Calculated properties

Ti$_2$SiSe$_2$ (P-3m1)
functional: DFT-r2SCAN
bulk modulus: 34 GPa